Computed values

Crystal, Method, Remark, Thermochemical threshold energy at 0 K [eV]
the gas-phase ion-pair formation e⁻ + WCl3(OH) → WCl2(OH)⁺ + Cl⁻ + e⁻, r2SCAN-D4//ωB97X-D3(BJ), not checked against measurements; a ground state's spin is unsure, 7.88